Calculated properties

| crystal | symmetry | case | theory | result | observed |
|---|---|---|---|---|---|
| MnTi3 | Immm, no. 71 | P = 1.5 GPa | DFT (PBEsol) | theoretical band-gap energy 0.0 eV | - |
| SnPt2TiCa | I-4m2, no. 119 | at the lattice parameters of CaTiPt2Al | HISS | lowest zone-center optical phonon frequency (negative if imaginary) 83.41 cm^-1 | - |
| W3V | Immm, no. 71 | - | DFT (PBEsol) | volume 15 Å^3/atom | - |
| Al10TaW | P312, no. 149 | - | PET-OMat-S (machine-learned potential) | volume 16 Å^3/atom | - |
| fcc Ti | - | - | PBEsol+SOC | theoretical band-gap energy 0.0 eV | Ti (P63/mmc): band gap 0 eV (a metal, no gap) |
| LuNa3F6 | R3, no. 146 | - | DFT (r2SCAN) | volume 14 Å^3/atom | - |
| CsRb3Te2 | P-4m2 | - | HSEsol | electron band mass 0.31 mₑ | - |
| NbHfSe2Te2 | P-3m1, no. 164 | - | r2SCAN+rVV10 | volume 26 Å^3/atom | - |
| Ga2AgZr | P4/mmm, no. 123 | - | r2SCAN+SOC | volume 17 Å^3/atom | - |
| Sn3OsFe2Nb3Li3 | Imm2, no. 44 | - | DFT (r2SCAN) | highest phonon frequency at q = 0 for the cell used in the calculation 468.5 cm^-1; ΔE_mix vs. F-43m LiNbFeSn and F-43m LiNbOsSn 6.871 meV/atom | - |
| MgCdZn2Se4 | I-42m | - | DFT (r2SCAN) | volume 25 Å^3/atom | - |
| PdTa8 | I4/mmm, no. 139 | - | HISS | density of electronic states g(E) within roughly 0.2 eV on either side of the Fermi level 0.569 states/eV per atom | - |